## Cu₃AsS₄ (P-43m), (001) biaxial strain, ε∥ = +2.4%, ε⊥ = 0
DFT-r2SCAN results
⟨dNN⟩: 2.309 Å
shortest S nearest-neighbour distance: 2.304 Å
maximum distance from S to its first-shell neighbors: 2.339 Å